Task: estimate the r2SCAN result for a terminal O with a dangling bond, attached to one Si, near the interface of SiO2 on Si(111) in model 2 (0.7 Å from interface 2 on the amorphous SiO2 side, EF at the valence-band top of Si, relative to molecular H2) (remark: one site in one model; not checked against measurements).
Answer: formation energy from the H-passivated site (charge 0) 2.01 eV and formation energy from the H-passivated site (charge -1) 2.17 eV